rev-vdW-DF2 run on reaction of adsorbed cyclo[C(CC)CCC(CH2)CHCH] with adsorbed O to adsorbed cyclo[C(CC)CCC(CH)CHCH] and OH on Ru(10-15) finished: d_TS(C-H), breaking bond = 1.45 Å, length of the forming H-O bond in the transition state = 1.20 Å, imaginary frequency of the transition state (magnitude, rigid slab) = 1408 cm-1, net atomic Bader charges summed over the adsorbate in the transition state = -2.37 e, ZPE correction to E_a,fwd = -0.17 eV
rev-vdW-DF2 run on CH2CCH* → CH2CC* + H* on Mo(111) finished: d_TS(C-H), breaking bond = 1.53 Å, imaginary frequency of the transition state (magnitude, rigid slab) = 1001 cm-1, net atomic Bader charges summed over the adsorbate in the transition state = -1.68 e, ZPE correction to E_a,fwd = -0.12 eV
rev-vdW-DF2 run on Ir(CH2CHCH2)(CO)3* → Ir(CH2CCH2)(CO)3* + H* on Ir(111) (remark: the barrier may be far too high, as the path may not begin at the reactant's lowest pose; it probably has a faster way to split) finished: d_TS(C-H), breaking bond = 1.44 Å, imaginary frequency of the transition state (magnitude, rigid slab) = 508 cm-1, net atomic Bader charges summed over the adsorbate in the transition state = -0.35 e, ZPE correction to E_a,fwd = -0.17 eV